Within r²SCAN, Bi on Hf's site in HfSiO4 (I41/amd) (charge -1) (remark: such values missed their lab check, which had only other elements; the frozen core may make Hf's shifts 10 to 20% too large) is found to have a mean initial-state Hf 4f binding energy shift of 4 atoms at 3.6 Å from the defect centre, relative to the pristine crystal of -0.35 eV. Within GGA-PBEsol, a single Cu adatom on Al(111) with Si in a quarter of its top layer (remark: not checked against measurements; the adatom is metastable, as it's lower once it enters or rearranges the surface; it's partly embedded in the top layer; the added element's arrangement is assumed) is found to have a hopping barrier along the easiest diffusion direction of 0.458 eV and an activation energy for adatom exchange with a surface atom of 0.116 eV. ZrO2:(Sc,Cl) in the polar Pca2₁ phase, 6.25% cation-site Sc and 3.12% anion-site Cl (fully relaxed, one Zr30Sc2O62Cl2 special quasirandom structure (SQS), single-domain, x_1 along the long axis and x_3 along P, with P referenced to fluorite) was studied in GGA-PBEsol (remark: not checked against measurements), where its piezoelectric tensor component d33 equals -3.3 pm/V, its piezoelectric tensor component d31 equals -2.8 pm/V, its piezoelectric tensor component d32 equals -3.2 pm/V, its piezoelectric tensor component d15 equals -3.9 pm/V, its piezoelectric tensor component d24 equals 9.1 pm/V and its thin-film piezoelectric coefficient d33,f along c, substrate-clamped equals -5.23 pm/V. An In atom (bonded to 6 O at 2.16 to 2.24 Å) in non-crystalline In-Ga oxide of metal composition In:Ga = 1:1 (no defects, quench #6) was studied in r²SCAN (remark: such values missed their lab check, which had only other elements; a learned potential made the glass; the sign means little, as η is near 1), where its C_Q(¹¹⁵In) equals -83 MHz and its η (EFG) equals 0.95. N_O in B1 magnesia (spin state with total moment 2 μB for defect charge +1 and 1 μB for defect charge 0) was studied in HSE (remark: such values missed their lab check), where its structural relaxation energy of the q = +1 state from the atomic positions of the q = 0 state equals 1.07 eV, its Huang–Rhys factor in charge state +1, starting from the geometry of charge state 0 equals 16, its effective phonon frequency ħΩ for charge state +1 in the +1/0 configuration coordinate diagram equals 56 meV, its structural relaxation energy of the q = 0 state from the atomic positions of the q = +1 state equals 1.22 eV, its Huang–Rhys factor in charge state 0, starting from the geometry of charge state +1 equals 18 and its effective phonon frequency ħΩ for charge state 0 in the +1/0 configuration coordinate diagram equals 61 meV. Within optB86b-vdW on r2SCAN geometries, Cd migration by the vacancy mechanism in Ta2C (P-3m1) (on Ta's site, paired with a vacancy of Ta) (remark: not checked against measurements; activation energies built on it missed their lab check) is found to have an in-plane migration barrier, (001) plane of 3.83 eV, an upper-bound activation energy for migration in three dimensions of 6.17 eV and a highest transition-state energy among the impurity hops, referenced to the ground-state impurity–vacancy complex of 2.20 eV. A surface O atom (bonded to 4 Zn; 0.2 Å below the adsorbate-free surface's top heavy atom) beside reacted SiH2I2 (split into H2ISi (on O and Zn) and I (on Zn)) on bare (10-10) facet of hexagonal wurtzite ZnO (adsorption density 0.75 nm⁻²) was studied in HSE06 ΔSCF on r2SCAN+rVV10 geometries (remark: its lab check passed, but had no case like this; other products may be lower), where its EB(O 1s) (adsorbate-free surface E_vac = 0, calibrated to one experimental line) equals 534.84 eV and its O 1s binding energy shift relative to the substrate peak equals -0.53 eV. The reaction O-H* + O-AlMe(OiPr)* → (O)2Al(OiPr)* + CH4 (later ligand exchange; following O-H* + AlMe2(OiPr) → O-AlMe(OiPr)* + CH4; the grafted Al is bonded to one O and one OH of the surface) on hydroxyl-terminated hexagonal La2O3(0001) with a surface OH density of 10.0 nm⁻² (in-plane supercell area 1.20 nm²) was studied in r2SCAN+rVV10 (remark: this method missed its lab check on barriers; may be largely strain), where its energy barrier equals 1.50 eV and its backward barrier from the adsorbed products equals 1.67 eV. hydrolytic Si–N scission mediated by aqueous NH3 in a Si(OH)2F-NHSiH3 cluster representing silicon nitride (with 3 extra explicit water molecules and 1 M etchant, via an associative route other than the lowest route identified) was studied in r2SCAN-D4/SMD//B3LYP-D4 (remark: this method missed its lab check; a structure keeps a stray imaginary mode; ωB97M-V's Si-N barriers are far below those from measured etch rates), where its Δ‡G at 25 °C (greatest increase from the reactants or any preceding local minimum) equals 35.4 kJ mol⁻¹. CH3OH* dissociation into CH3* and OH* on Mo(110) with 3.6 preadsorbed PF3 per nm² (slab cell with a surface area of 1.12 nm²) was studied in r2SCAN+rVV10//rev-vdW-DF2 (remark: the same calculation in rev-vdW-DF2 missed its lab check on clean surfaces' barriers; any barrier to entering the layer is left out), where its transition-state energy relative to the gas-phase reactant equals -0.16 eV. Mg on Al's site next to interstitial Cu in alpha-Al2O3 (R-3c) (charge 0, atom: Cu with 6 O at 2.08 Å, 1 Mg at 2.15 Å and 1 Al at 2.19 Å, part of the defect) was studied in r²SCAN, where its ground-state partial charge on copper from Bader analysis equals 0.56 e. The recoil ejection of Ga from the surface of bare amorphous InGaZnO4 (T = 0 K, cell area A = 1.16 nm², outward recoil ⊥ surface, Ga bound to 4 substrate O atoms, height −1.28 Å relative to the topmost atom) was studied in RPBE on r2SCAN geometries (remark: not checked against measurements; a learned potential made the glass), where its unrelaxed binding energy of Ga (cost of removal as a neutral atom, all atoms fixed) equals 10.29 eV.